Computed values

Compound & Symmetry & System & Theory & min. pitch of two adjacent waveguides operating at 450 nm [nm] \\
\hline
wolframite-type magnesium tungstate & - & - & MPB, on r²SCAN with the gap of HSE06 & 669 \\
Sr3MgNb2O9 & P-3m1 & - & MPB, on r²SCAN with the gap of HSE06 & 732 \\
Dion–Jacobson perovskite RbSr2Nb3O10 & - & - & MPB, on r²SCAN with the gap of HSE06 & 738 \\
alpha-PbO2-type tin dioxide & - & - & MPB, on r²SCAN with the gap of HSE06 & 819 \\
yttrium indium oxide (YInO3) & P63cm & gap: G0W0, wavelength: 450, height: 90 & MPB, on r²SCAN with the gap of G0W0 from r²SCAN & 879 \\
Al7BN8 & Cm & - & MPB, on r²SCAN with the gap of HSE06 & 767 \\
ZrSnO4 & Cmmm & - & MPB, on r²SCAN with the gap of HSE06 & 752 \\
tribarium tungstate (Ba3WO6) & Fm-3m & - & MPB, on r²SCAN with the gap of HSE06 & 745 \\
CaGa4O7 & C2/c & - & MPB, on r²SCAN with the gap of HSE06 & 1234 \\
SrAlSiN3 & Cc & - & MPB, on r²SCAN with the gap of HSE06 & 700 \\
fergusonite yttrium niobate & C2/c & - & MPB, on r²SCAN with the gap of HSE06 & 676 \\
BaSrMgWO6 & F-43m & - & MPB, on r²SCAN with the gap of HSE06 & 715 \\
cubic barium zirconate & Pm-3m & - & MPB, on r²SCAN with the gap of HSE06 & 762 \\
Ra5Ta4O15 & P-3m1 & - & MPB, on r²SCAN with the gap of HSE06 & 713 \\
barium lanthanum indate (BaLaInO4) & Pca21 & - & MPB, on r²SCAN with the gap of HSE06 & 781 \\